Computed values

With r2SCAN, we obtain for HfMgO6SnZn (R3) (under uniaxial strain of -1.2% in the [0001] direction) a mean ε_trans of 0.305 %.
Calculations on Cd6Se5Te (R3) (under uniaxial strain of +3% in the [0001] direction) with PBEsol yield a mean ε_trans of -0.919 %.
Calculations on 3R-MoS2 (R3m) (+3.6% uniaxial strain along [11-20]) with PBE+D3(BJ) yield a mean ε_trans of -0.838 %.
Calculations on Ti2Ga2SnGe (P4mm) (-0.5% uniaxial strain along [110]) with PBEsol yield a mean ε_trans of 0.081 %.